Computed values

According to DD-PBE0 on HSE06 geometries, the Al_Si-Au_Si associate in diamond cubic Si (charge +1, spin 1/2, about Cs symmetry, nucleus: Si with 3 Si at 2.33 to 2.37 Å and 1 Au at 2.45 Å, 4.12 Å from the atom with the most spin, mean of 2 alike) (remark: rough, as it's sensitive to the k-mesh; the isotropic part lacks core polarization) has a Si-29 contact hyperfine constant of -11.3 MHz and an anisotropic HF interaction constant b for ²⁹Si (defined by A∥ = a + 2b) of -7.89 MHz.